Calculated properties

Compound & Space group & Case & Theory & Remark & Result \\
\hline
AlPd$_{2}$La & #59 & - & DFT (PBEsol) & - & lowest optical phonon at the zone centre (negative if imaginary) 71.43 cm⁻¹; electron-phonon coupling constant λ 0.333; electrons' mean free path at 300 K 7.272 nm \\
4H-Ge & - & biaxially strained by +3.6% in the (11-20) plane, cell otherwise fixed & r2SCAN meta-GGA & - & lowest optical phonon at the zone centre (negative if imaginary) 52.39 cm⁻¹ \\
SnPdAg & #166 & - & PET-OMAD-S (machine-learned potential) & - & lowest optical phonon at the zone centre (negative if imaginary) 49.65 cm⁻¹ \\
PNSe & #24 & - & r2SCAN meta-GGA & - & lowest optical phonon at the zone centre (negative if imaginary) 63.14 cm⁻¹; mean electronic relative permittivity 5.399; long-wavelength refractive index (mean over directions) 2.324 \\
GaNi$_{2}$Mg & #194 & - & DFT (PBEsol) & - & lowest optical phonon at the zone centre (negative if imaginary) 92.83 cm⁻¹; resistivity from phonons at 300 K (in the basal plane) 8.390 μΩ cm; resistivity from phonons at 300 K (along c) 15.94 μΩ cm; electron-phonon coupling constant λ 0.292; electrons' mean free path at 300 K 10.11 nm \\
SnSi3C2Ge2 & Pmm2 & - & SevenNet-0 (machine-learned potential) & doubtful: it relaxed to a cell whose proportions differ from the given one's by over 8% & lowest optical phonon at the zone centre (negative if imaginary) 57.50 cm⁻¹ \\
Al$_{6}$Ga$_{2}$Fe & #189 & - & r2SCAN meta-GGA & - & lowest optical phonon at the zone centre (negative if imaginary) 93.01 cm⁻¹ \\
Cu2ZnSnSe4 & I-42m & -1.6% uniaxial strain along [110] & PET-OMAD-S (machine-learned potential) & - & lowest optical phonon at the zone centre (negative if imaginary) 58.32 cm⁻¹ \\
CuK$_{4}$CsO$_{2}$Se & #123 & +1.5% [001] uniaxial strain & r²SCAN+D3(BJ)-ATM & - & lowest optical phonon at the zone centre (negative if imaginary) 52.23 cm⁻¹; mean electronic relative permittivity 3.202; long-wavelength refractive index (mean over directions) 1.789 \\
V$_{2}$Zr$_{4}$C$_{3}$ & #157 & - & HSE06 hybrid DFT & - & lowest optical phonon at the zone centre (negative if imaginary) 98.52 cm⁻¹ \\
In$_{2}$AlMgSr$_{2}$ & #8 & +2.25% [010] uniaxial strain & DFT (PBEsol) & - & lowest optical phonon at the zone centre (negative if imaginary) 66.18 cm⁻¹ \\
MnMoAl & P4/nmm & - & DFT (PBEsol) & - & lowest optical phonon at the zone centre (negative if imaginary) 131.3 cm⁻¹ \\
Ga$_{2}$ZnMgSr & #119 & +0.75% (110) biaxial strain & HISS & - & lowest optical phonon at the zone centre (negative if imaginary) 96.01 cm⁻¹ \\
CdZrNAs & #166 & - & PET-OMat-S (machine-learned potential) & - & lowest optical phonon at the zone centre (negative if imaginary) 66.62 cm⁻¹ \\
RuO2 & P42/mnm & - & SevenNet-l3i5 (machine-learned potential) & - & lowest optical phonon at the zone centre (negative if imaginary) 115.8 cm⁻¹ \\
Sr$_{2}$SeI$_{2}$ & #164 & - & DFT-LDA & - & lowest optical phonon at the zone centre (negative if imaginary) 47.89 cm⁻¹ \\